Computed values

According to LDA, ZB Zn0.67Mg0.33O containing scandium dopants on 8.33% of cation sites and compensating cation vacancies at a site fraction of 4.17% (no applied stress, one SQS realization with cell contents Zn26Mg16Sc4O48) (remark: not checked against measurements) has a unit-cell edge length a of 4.526 Å.
According to r²SCAN, layered hexagonal (held flat) Al0.75Sc0.25N with Zn on 8.33% of the cation sites and Zr on 8.33% of the cation sites (stress-free, one quasi-random Al28Sc12Zr4Zn4N48 cell) (remark: not checked against measurements) has a unit-cell edge length a of 3.451 Å and a lattice parameter c of 4.362 Å.
According to r²SCAN, layered hexagonal (held flat) GaN with Li on 8.33% of the cation sites and P on 8.33% of the cation sites (stress-free, one quasi-random Ga40Li4P4N48 cell) (remark: not checked against measurements) has a unit-cell edge length a of 3.290 Å and a lattice parameter c of 4.634 Å.
At the PBEsol level, anatase TiO2 co-doped with 1 Er substituting for Ti and 1 interstitial H per 16 formula units (lowest-energy configuration found, zero stress, space group Pm, axes of the ideal anatase cell with a ≤ b) (remark: not checked against measurements) shows a unit-cell edge length a of 3.790 Å, a unit cell parameter b of 3.793 Å, a c of 9.715 Å, a formula-unit volume of 34.92 Å³ and a maximum absolute deviation of the lattice angles α, β, γ from 90° of 0.4 °.
At the PBEsol level, layered h-ZnO (constrained flat) with 4.17 cat.% Na and charge-compensating oxygen vacancies (2.08% of O sites) (no applied stress, one SQS realization with cell contents Zn46Na2O47) (remark: not checked against measurements) shows a unit-cell edge length a of 3.431 Å and a lattice parameter c of 4.467 Å.
According to r²SCAN, rock salt AlN with Be on 25% of the cation sites and Ge on 25% of the cation sites (stress-free, one quasi-random Al24Be12Ge12N48 cell) (remark: not checked against measurements) has a unit-cell edge length a of 4.057 Å.
According to r2SCAN+rVV10, Zn-substituted rocksalt CaO (8 Zn_Ca per 16-f.u. cell) (P1, one SQS, σij = 0, pseudocubic frame with a ≤ b ≤ c) (remark: not checked against measurements) has a unit-cell edge length a of 4.511 Å, a unit cell parameter b of 4.583 Å, a c of 4.596 Å, a formula-unit volume of 23.76 Å³ and a maximum absolute deviation of the lattice angles α, β, γ from 90° of 0.2 °.
According to PBEsol, (Zn, Hf) co-doped layered hexagonal Al0.67Sc0.33N with 2.08% Zn and 2.08% Hf on the cation sites, layers held flat (no applied stress, one SQS realization with cell contents Al30Sc16HfZnN48) (remark: not checked against measurements) has a unit-cell edge length a of 3.444 Å and a lattice parameter c of 4.295 Å.